Computed values

At the r²SCAN level, In1 Nb1 O6 Ra2 (Fm-3m, cubic) shows a ρ_calc of 8.48 g/cm3, an energy relative to competing phases of -72 meV atom⁻¹ and an atomisation energy per atom of 5.70 eV/atom.

At the HSE06+D3 level, Au2 Mo4 S9 (P2_1, monoclinic) shows a calculated VBM–CBM gap of 1.0 eV.

According to r²SCAN, WRe2Rh3 (Pmma) has a B0 of 341 GPa.

According to r²SCAN, Lu2Mg3O6 (Cmc21) has a B0 of 159 GPa.

At the r2SCAN+rVV10 level, Rb17BaMg9OF35 (I4mm) shows an average volume per atom of 16 Å³ per atom.

According to r²SCAN, a (11-20)-oriented surface of Ga2 Se4 Ti1 (P3m1, trigonal) has a surface energy of 0.6 J m⁻².

At the r2SCAN+U level, gallium molybdate (Ia-3d, cubic) shows a net magnetic moment μ of 0.0 μB/atom.

At the r²SCAN level, Ni24Ru3OsZn4 (Amm2) shows an average volume per atom of 11 Å³ per atom.

According to r²SCAN, Al1 Ge1 Ir1 (F-43m, cubic) has an E_f of -0.5 eV/atom.

According to GGA-PBEsol, Al1 Li1 Re2 (P4mm, tetragonal) has a shear modulus μ of 113 GPa and a Young's modulus of 278 GPa.

According to r²SCAN, a (010)-oriented surface of Ca1 La2 O6 Zr1 (P2_1/c, monoclinic) (against: GaAs) (remark: about 0.3 eV less on a face of like energy) has an IE (semilocal DFT) of 5.96 eV and a CBM depth below vacuum (semi-local functional) of 1.14 eV.

According to GGA-PBEsol, Ca1 Na1 Nb1 O6 Ti1 (R3, rhombohedral) has a net magnetic moment μ of 0.0 μB/atom.

At the r²SCAN level, Ca4 Ni13 (R-3m, rhombohedral) shows an E_f of 0.0 eV/atom.

According to r²SCAN, Co2 F9 I5 Ir1 P3 (C2, monoclinic) has an average volume per atom of 26 Å³ per atom.

According to a learned potential, on a structure that the potential relaxed and DFT didn't, Mo1 Re1 Si4 (Cmmm, orthorhombic) has a volume after relaxation with a machine-learning interatomic potential instead of DFT of 13.14 Å³ per atom, a formation energy from a machine-learning potential on its own relaxed structure without DFT relaxation of -0.328 eV/atom and an energy relative to competing phases from a machine-learning potential, on a geometry optimized with the potential but not with DFT of 79 meV atom⁻¹.

At the HSE06+D3 level, Cd1 Cl1 H1 Hg1 S3 Zn1 (Pm, monoclinic) shows an average volume per atom of 22 Å³ per atom.